| formula | symmetry | case | functional | remark | result |
|---|---|---|---|---|---|
| Co2(CO)8(ads) on clean Cu(111) | - | coverage 1.14 per nm², reacted: split into 2 × CoC4O4 (on Cu), 1 Co-Co bond opened | vdW-DF2 | the same calculation in r2SCAN+rVV10 missed its lab check; other products may be lower | energy change on reactive adsorption of the gas-phase molecule (negative if exothermic) -1.36 eV |
| the gas-phase dissociative ionization e⁻ + SbH2(tBu) → SbH(tBu)⁺ (rearranged) + H + 2 e⁻ | - | - | r2SCAN-D4//ωB97X-D3(BJ) | not checked against measurements | thermochemical threshold Eth(0 K) 10.30 eV |
| bixbyite In2O3 | Ia-3 | Na on In's site, in its lowest form at each charge | hybrid DFT (HSE06) | not checked against measurements | change in defect formation energy at -1.5% volumetric strain under hydrostatic deformation, charge state 0 39 meV; change in defect formation energy at +1.5% volumetric strain under hydrostatic deformation, charge state 0 -48 meV; change in defect formation energy at -2% biaxial strain in the (001) plane, most favorable orientation, charge state 0 -217 meV; change in defect formation energy at +2% biaxial strain in the (001) plane, most favorable orientation, charge state 0 -228 meV; strain-induced shift in formation energy for the lowest-energy defect orientation, uniaxial stress along [110], -1% strain, q = 0 -77 meV; strain-induced shift in formation energy for the lowest-energy defect orientation, uniaxial stress along [110], +1% strain, q = 0 -35 meV |
| wurtzite Al0.67Sc0.33N alloyed with La at 8.33% of the cation sites | - | stress-free, Al28Sc16La4N48 SQS supercell, one configuration | HSE06 on r2SCAN+rVV10 geometries | this method missed its lab check | theoretical band gap Eg (counting any defect levels) 3.8 eV |